Within r²SCAN, Ca3ZnSi2 (space group Pnma) is found to have a calculated band gap of 0.00 eV.
wadsleyite (Mg₂SiO₄) was studied in r2SCAN, of the electrons alone, at long wavelengths, where its birefringence equals 0.015 and its refractive index equals 1.695. In experiments on it, the refractive index is 1.702 (beta, mean index of birefringent phase). In experiments on Mg2SiO4 (forsterite, Pnma), the size of the birefringence is 0.035 (at 589 nm, gamma minus alpha).
The (100) surface of AgZnInTe3 (space group Cm) was studied in r²SCAN (remark: may be polar), where its surface energy equals 0.36 J/m².
Fe₂GeO₄ (space group #227) was studied in r2SCAN+U with the gap of HSE06, with independent particles, where its film's extinction coefficient k at 365 nm equals 0.07 and its film's refractive index n at 365 nm equals 2.27.